Relaxed structures from a DFT study of the aqueous cleavage of the Zr-N bond of Zr(OH)3-NH2 (a cluster model of the oxidised surface of a nitride of Zr) by water; 3 further explicit waters, hydrolysis

They can include metastable forms and fragments. Learned potentials proposed many of the starting structures.

The products' complex (13 H, 1 N, 7 O and 1 Zr atoms, singlet), relaxed in B3LYP-D4 in a continuum of water:
22
pbc="F F F"
O -1.839 0.646 2.193
Zr -1.411 -0.446 0.53
O 0.66 -0.515 1.491
O -2.973 0.07 -0.643
N 2.715 0.05 -0.048
O 0.596 0.573 -2.548
O -0.519 1.593 -0.32
O -0.304 -1.377 -0.978
O -2.118 -2.207 1.237
H -1.291 0.962 2.923
H 0.771 -0.031 2.323
H -3.093 0.911 -1.104
H 3.284 0.826 0.299
H 1.493 -0.296 0.902
H -0.073 1.418 -1.192
H 0.256 -0.25 -2.091
H 2.362 0.326 -0.968
H 0.149 2.017 0.24
H 3.35 -0.738 -0.196
H 0.484 -1.899 -0.769
H 0.082 0.654 -3.365
H -2.581 -2.288 2.082
